solid Al(C8H19N2)Cl2 (C8H19N2 has SMILES CN(C)CC[N-]C(C)(C)C), molecular crystal, space group P21, 2 formula units per primitive cell by rev-vdW-DF2 → d_avg(Al–Cl) 2.165 angstrom, d_avg(Al–N) 1.898 angstrom, shortest intermolecular d(Cl···H) 2.73 angstrom, nearest H–H distance between neighbouring molecules 2.22 angstrom, shortest intermolecular d(C···H) 2.82 angstrom